Computed values

Task: estimate the revPBE+D3(BJ) result for Al [Fm-3m].
Answer: N(E) within ~0.2 eV of EF 0.360 states/eV per atom, mean carrier speed at the Fermi energy 14.82 10⁵ m/s, modulus of rigidity (Hill average) 48.51 GPa, VRH-averaged elastic modulus E 124.4 GPa, C11 152.5 GPa and C12 66.68 GPa
When it is measured, the shear modulus is 25.5 GPa (fcc), the Young's modulus is 69 GPa (293 K), the C11 is 108.2 GPa (single crystal, 293 K, isothermal) and the C12 is 62.2 GPa (single crystal, 293 K, isothermal).

Q: What does rev-vdW-DF2 give for ScBN2 [Pna2_1]?
A: The directionally averaged hole effective mass (harmonic mean) is 1.047 m₀.

Q: What does PBEsol give for Na2YSe2F [Cmmm]?
A: The me* is 0.35 m₀.

Task: estimate the RPBE result for HfZrGeTiO8 [I-4].
Answer: volume per atom 11 A^3/atom